DFT results

compound, case, functional, remark, total energy with respect to the polar structure [meV per 8-atom cell]
"monolayer TaOBrI in the NbOI2 structure, Br on the upper side and I on the lower side", "without the polar distortion, at its own equilibrium lattice", r2SCAN+rVV10, not checked against measurements; it has no polar well, 0.0